[PET-MAD-S 1.6 (machine-learned potential)] CaZn2O3 (P6_3mc, No. 186): shear modulus (Hill average) = 18.63 GPa, Young's modulus (Hill average) = 52.99 GPa, elastic constant C11 = 156.6 GPa, elastic constant C12 = 95.23 GPa, elastic constant C13 = 90.10 GPa, elastic constant C33 = 154.3 GPa
[DFT (PBEsol)] HgCd5Se2Te4 (P3m1, No. 156): shear modulus (Hill average) = 13.57 GPa, Young's modulus (Hill average) = 36.90 GPa, elastic constant C11 = 62.66 GPa, elastic constant C12 = 37.00 GPa, elastic constant C13 = 30.65 GPa, elastic constant C33 = 72.10 GPa
[MACE-MPA-0 (machine-learned potential)] HfScAg8 (P4/m, No. 83): shear modulus (Hill average) = 31.10 GPa, Young's modulus (Hill average) = 84.21 GPa, elastic constant C11 = 130.2 GPa, elastic constant C12 = 79.69 GPa, elastic constant C13 = 84.16 GPa, elastic constant C33 = 110.8 GPa
[DFT (PBEsol)] InGa2B2P5 (R3m): shear modulus (Hill average) = 54.55 GPa, Young's modulus (Hill average) = 137.2 GPa, elastic constant C11 = 152.9 GPa, elastic constant C12 = 54.66 GPa, elastic constant C13 = 52.31 GPa, elastic constant C33 = 240.7 GPa
[SevenNet-l3i5 (machine-learned potential)] Cu5ZnSe (P4/mmm, No. 123): shear modulus (Hill average) = 29.36 GPa, Young's modulus (Hill average) = 80.17 GPa, elastic constant C11 = 124.4 GPa, elastic constant C12 = 82.37 GPa, elastic constant C13 = 83.18 GPa, elastic constant C33 = 150.3 GPa
[PET-MAD-S 1.6+D3(BJ) (machine-learned potential)] B5N4As (I-4, No. 82): shear modulus (Hill average) = 276.4 GPa, Young's modulus (Hill average) = 623.1 GPa, elastic constant C11 = 619.7 GPa, elastic constant C12 = 81.10 GPa, elastic constant C13 = 132.3 GPa, elastic constant C33 = 576.8 GPa
[PET-OMAD-S (machine-learned potential)] Na2InAlSeS3 (P1, No. 1): shear modulus (Hill average) = 8.53 GPa, Young's modulus (Hill average) = 23.25 GPa, highest zone-centre vibration of the computed cell = 437.5 cm⁻¹, energy of mixing from Na2InAlSe4 and Na2InAlS4 in the I-4 structure = 0.578 meV/atom, Poisson's ratio (Hill average) = 0.363, longitudinal speed of sound in a polycrystal = 3.625 km/s
[MACE-MPA-0 (machine-learned potential)] NbMo4Pt2Al (P-4m2, No. 115): shear modulus (Hill average) = 77.34 GPa, Young's modulus (Hill average) = 213.4 GPa, elastic constant C11 = 438.0 GPa, elastic constant C12 = 219.9 GPa, elastic constant C13 = 211.4 GPa, elastic constant C33 = 508.6 GPa
[SevenNet-0 (machine-learned potential)] Ba5SrZrO8 (Immm, No. 71): shear modulus (Hill average) = 36.47 GPa, Young's modulus (Hill average) = 93.48 GPa, highest zone-centre vibration of the computed cell = 515.3 cm⁻¹, energy of mixing from Sr6ZrO8 and Ba6ZrO8 in the Fm-3m structure = 12.72 meV/atom, Poisson's ratio (Hill average) = 0.282, longitudinal speed of sound in a polycrystal = 4.764 km/s
[MACE-MPA-0 (machine-learned potential)] Sr3GeO (Imma, No. 74): shear modulus (Hill average) = 28.29 GPa, Young's modulus (Hill average) = 70.85 GPa, Poisson's ratio (Hill average) = 0.252, longitudinal speed of sound in a polycrystal = 4.343 km/s, transverse speed of sound in a polycrystal = 2.500 km/s, elastic Debye temperature = 279.8 K
[Stillinger-Weber (force field)] Cd6S5Te (P3m1): shear modulus (Hill average) = 35.88 GPa, Young's modulus (Hill average) = 89.48 GPa, elastic constant C11 = 109.3 GPa, elastic constant C12 = 36.32 GPa, elastic constant C13 = 31.72 GPa, elastic constant C33 = 112.2 GPa
[PET-OMat-S (machine-learned potential)] RhCu3 (Pmmm, No. 47): shear modulus (Hill average) = 46.05 GPa, Young's modulus (Hill average) = 126.6 GPa, Poisson's ratio (Hill average) = 0.375, longitudinal speed of sound in a polycrystal = 4.859 km/s, transverse speed of sound in a polycrystal = 2.173 km/s, elastic Debye temperature = 314.5 K
[MACE-MPA-0 (machine-learned potential)] AgLaPt (P4/nmm, No. 129): shear modulus (Hill average) = 28.12 GPa, Young's modulus (Hill average) = 75.21 GPa, elastic constant C11 = 112.3 GPa, elastic constant C12 = 71.81 GPa, elastic constant C13 = 58.37 GPa, elastic constant C33 = 98.02 GPa
[Stillinger-Weber (force field)] Zn2HgSTe2 (Imm2, No. 44): shear modulus (Hill average) = 21.80 GPa, Young's modulus (Hill average) = 58.54 GPa, Poisson's ratio (Hill average) = 0.343, longitudinal speed of sound in a polycrystal = 3.795 km/s, transverse speed of sound in a polycrystal = 1.856 km/s, elastic Debye temperature = 206.7 K
[PET-MAD-S 1.6 (machine-learned potential)] Hg4MgZnSe4Te2 (C222, No. 21): shear modulus (Hill average) = 15.80 GPa, Young's modulus (Hill average) = 42.50 GPa, highest zone-centre vibration of the computed cell = 271.9 cm⁻¹, energy of mixing from Hg2ZnSe2Te and Hg2MgSe2Te in the I-4m2 structure = -0.184 meV/atom, Poisson's ratio (Hill average) = 0.345, longitudinal speed of sound in a polycrystal = 3.128 km/s
[PET-OMat-S (machine-learned potential)] BaNi2As2 (P-3m1): shear modulus (Hill average) = 28.06 GPa, Young's modulus (Hill average) = 74.33 GPa, elastic constant C11 = 105.3 GPa, elastic constant C12 = 49.80 GPa, elastic constant C13 = 49.69 GPa, elastic constant C33 = 128.4 GPa